Computed values

PET-MAD-S 1.6 (machine-learned potential) run on hexagonal copper trifluoride (P6_322, #182), -2% (10-10) biaxial strain finished: lowest optical phonon frequency at Γ (imaginary shown as negative) = 169.5 cm⁻¹
r2SCAN run on orthorhombic In5P2Sb3 (Imm2, #44) finished: lowest optical phonon frequency at Γ (imaginary shown as negative) = 38.89 cm⁻¹, directionally averaged lattice thermal conductivity κL at 300 K = 11.32 W m⁻¹ K⁻¹, average lattice thermal conductivity of the isotopically pure crystal at 300 K = 11.36 W m⁻¹ K⁻¹
PBEsol run on rhombohedral HgCd2Be2Te5 (R3m, #160) finished: lowest optical phonon frequency at Γ (imaginary shown as negative) = 17.34 cm⁻¹
PET-OMat-S (machine-learned potential) run on tetragonal Al3Fe4 (I4/mmm, #139), ε_[001] = +4.5%, uniaxial finished: lowest optical phonon frequency at Γ (imaginary shown as negative) = 115.4 cm⁻¹
PET-MAD-S 1.6 (machine-learned potential) run on orthorhombic lanthanum gallium oxide (Pnma, #62), applied [001]–[010] shear of +1.5% finished: lowest optical phonon frequency at Γ (imaginary shown as negative) = 53.81 cm⁻¹
optB88-vdW run on trigonal Hf3S2Se2Te2 (P3m1, #156) finished: lowest optical phonon frequency at Γ (imaginary shown as negative) = -36.71 cm⁻¹
r2SCAN run on Ag7Sn (Fm-3m), +1.5% biaxial strain in the (111) plane, other dimensions held finished: lowest optical phonon frequency at Γ (imaginary shown as negative) = 57.01 cm⁻¹
PBEsol run on CuAlSnSe4 (I-4), -1% biaxial strain in the (001) plane finished: lowest optical phonon frequency at Γ (imaginary shown as negative) = 64.41 cm⁻¹
r2SCAN run on rhombohedral GaIn2Y2N5 (R-3m, #166), -0.75% (10-10) biaxial strain finished: lowest optical phonon frequency at Γ (imaginary shown as negative) = 43.30 cm⁻¹
r2SCAN run on tetragonal manganese disilicide (P4/mmm, #123) (remark: doubtful: differences from other cells or methods may come from unequal k-meshes, smearings or other settings) finished: lowest optical phonon frequency at Γ (imaginary shown as negative) = 191.6 cm⁻¹
PBEsol run on hexagonal AgSrSb (P6_3/mmc, #194) finished: lowest optical phonon frequency at Γ (imaginary shown as negative) = 29.99 cm⁻¹
PBEsol run on trigonal Zn2MgF6 (P-31m, #162), at a pressure of 16 GPa finished: lowest optical phonon frequency at Γ (imaginary shown as negative) = 20.97 cm⁻¹, ε∞ (isotropic average) = 2.448, mean long-wavelength refractive index = 1.565
r²SCAN+D3(BJ) run on Sr4OSe3 (Pmmm) finished: lowest optical phonon frequency at Γ (imaginary shown as negative) = -129.2 cm⁻¹, ε∞ (isotropic average) = 4.600, mean long-wavelength refractive index = 2.145
GFN1-xTB (tight binding) run on triclinic HgCu2BrCl2I (P1, #1), +1.6% (001) biaxial strain finished: lowest optical phonon frequency at Γ (imaginary shown as negative) = 47.65 cm⁻¹
SevenNet-l3i5 (machine-learned potential) run on tetragonal Ag4Mg2LaSr5 (I4/mmm, #139) finished: lowest optical phonon frequency at Γ (imaginary shown as negative) = 39.06 cm⁻¹
rVV10 run on Hf2PtS4Se2 (P3m1) finished: lowest optical phonon frequency at Γ (imaginary shown as negative) = 20.67 cm⁻¹